Calculated properties

At the DFT (r2SCAN) level, ZnSe (F-43m) with 6.25% of the Zn atoms replaced by In (1.4×10²¹ cm⁻³) (neutral impurities periodically arranged on sites of -43m symmetry, cell dimensions from r2SCAN for the undoped crystal) (remark: not checked against measurements) shows a mean bond distance between the indium atom and its first neighbours of 2.708 Å, an off-centre displacement of indium of 0.00 Å, a net magnetic moment per dopant of 0.93 Bohr magnetons and an average first-nearest-neighbor (1NN) distance at the host site prior to substitution of 2.454 Å.